Computed values

crystal, symmetry, system, experiment, functional, remark, result
Pt₂Si, P-62m, +4.5% [1-100]/[11-20] shear strain, -, LAK, -, average DOS within approximately ±0.2 eV of the Fermi level 0.193 states/eV per atom
TaTiRu2, Pmma, +1% biaxial strain in the (010) plane, -, r²SCAN, -, average DOS within approximately ±0.2 eV of the Fermi level 0.579 states/eV per atom; ΔE vs. the undeformed cell 3.277 meV/atom; avg. in-plane stress (+ = tension) 3.672 GPa
CdSc₂Zr, P4/mmm, -, -, rSCAN, -, average DOS within approximately ±0.2 eV of the Fermi level 0.941 states/eV per atom
Ru₂Co₂Ni₃, Cmmm, constrained to the Fe₂Co₂Ni₃ lattice, -, GGA-PBEsol, -, average DOS within approximately ±0.2 eV of the Fermi level 1.353 states/eV per atom; spin polarization near EF -33.00 %; maximum local spin moment 1.595 μB
Nb₃S₂Te₄, P3m1, -, -, GAM, -, average DOS within approximately ±0.2 eV of the Fermi level 1.264 states/eV per atom
NiIn₄Ag, P4/mmm, -, -, LDA, -, average DOS within approximately ±0.2 eV of the Fermi level 0.418 states/eV per atom
Rh₂CoPtAl₄, R-3m, "biaxially strained by +2% in the (0001) plane, cell otherwise fixed", -, HSE, -, average DOS within approximately ±0.2 eV of the Fermi level 0.156 states/eV per atom; spin polarization near EF 27.16 %; maximum local spin moment 1.715 μB
Ti₅WIr₄, P4/mmm, -, -, GGA-PBEsol, -, average DOS within approximately ±0.2 eV of the Fermi level 0.956 states/eV per atom
Nb₃Zn₂, I4/mmm, constrained to the Nb₃Au₂ lattice, -, AM05, -, average DOS within approximately ±0.2 eV of the Fermi level 0.841 states/eV per atom
Fe4Ni5, I4/m, at 10 GPa, -, r²SCAN, -, average DOS within approximately ±0.2 eV of the Fermi level 0.792 states/eV per atom; spin polarization near EF -63.08 %; maximum local spin moment 2.862 μB
In₅NSb₄, Cmmm, -, -, GGA-PBEsol, -, average DOS within approximately ±0.2 eV of the Fermi level 0.466 states/eV per atom
Ti4Co5Al, P4/mmm, -, -, r²SCAN, -, average DOS within approximately ±0.2 eV of the Fermi level 0.495 states/eV per atom; spin polarization near EF 71.24 %; maximum local spin moment 1.301 μB
SrLaRu₂Ge₂, P4mm, -, -, v2-sregTM, -, average DOS within approximately ±0.2 eV of the Fermi level 0.751 states/eV per atom
HfRhPdZn, I-4m2, -, -, HSE, -, average DOS within approximately ±0.2 eV of the Fermi level 0.251 states/eV per atom; Fermi velocity averaged over the Fermi surface 8.082 10⁵ m/s
La2Pt3ZnSn4, P-4m2, -1.5% biaxial strain in the (001) plane, -, r²SCAN, -, average DOS within approximately ±0.2 eV of the Fermi level 0.379 states/eV per atom; avg. in-plane stress (+ = tension) -0.752 GPa
Mn3Sn, Pm-3n, -, "Mn3Sn (phase not stated): ordered moment = 3 μB (for Mn, approximate, non-collinear 120 degree order)", GGA-PBEsol, not the ground state, average DOS within approximately ±0.2 eV of the Fermi level 1.542 states/eV per atom; spin polarization near EF 58.76 %; maximum local spin moment 1.531 μB
In₂SnAs, P6₃/mmc, -, -, HSE, -, average DOS within approximately ±0.2 eV of the Fermi level 0.347 states/eV per atom; G_Hill 25.28 GPa; Young's modulus (Voigt–Reuss–Hill average) 65.12 GPa; C11 82.23 GPa; C12 40.03 GPa; C13 31.06 GPa
TiFe3Al2, P4/mmm, -, -, BLYP, -, average DOS within approximately ±0.2 eV of the Fermi level 0.941 states/eV per atom; spin polarization near EF -49.65 %; maximum local spin moment 0.921 μB
Ta₄V₅, I4/mmm, constrained to the Ta₄Nb₅ lattice, -, r²SCAN, -, average DOS within approximately ±0.2 eV of the Fermi level 1.835 states/eV per atom
MoPd₄, I4/m, under biaxial strain of +2% in the (001) plane, -, WC, -, average DOS within approximately ±0.2 eV of the Fermi level 0.817 states/eV per atom
Fe₄PtMn₃, C2/m, -, -, GGA-PBEsol, doubtful, average DOS within approximately ±0.2 eV of the Fermi level 1.120 states/eV per atom; spin polarization near EF -10.25 %; maximum local spin moment 2.076 μB
YAgSn, P6₃mc, -, -, rSCAN, -, average DOS within approximately ±0.2 eV of the Fermi level 0.145 states/eV per atom
HfTa₂Si₂C₅, R3m, -, -, GGA-PBEsol, "doubtful: the average over energy may be far from the value at the Fermi level itself, and can even change the other way", average DOS within approximately ±0.2 eV of the Fermi level 0.319 states/eV per atom
InAl₃N₂P₂, Cmm2, -, -, HSEsol, -, average DOS within approximately ±0.2 eV of the Fermi level 0.047 states/eV per atom